## ZnGaAlSO3 in P1
PBEsol+D3(BJ) results
remark: doubtful: it includes the strain energy of another functional's geometry
mixing energy relative to ZnGaAlS$_{4}$ and ZnGaAlO$_{4}$ in the I$\bar{4}$ structure: 11.93 meV per atom